α-quartz SiO2 (P3_221), defect pair of F incorporated on the O sublattice and Hf incorporated on the Si sublattice (F_O–Hf_Si), charge 0, spin 1/2, about C1 symmetry, nucleus: Si with 3 O at 1.61 to 1.62 Å, with the most spin; HSE (remark: this charge is never the stable one; the isotropic part lacks core polarization); ²⁹Si principal hyperfine coupling constant (smallest in magnitude) -688 MHz; ²⁹Si hyperfine parameter A_2 (principal values ordered by magnitude) -691 MHz; largest-magnitude principal component of A(²⁹Si) -816 MHz